* ordered CuGaTe0.5Se1.5 (space group C2, monoclinic): HSE06 calculated band-gap energy 1.3 eV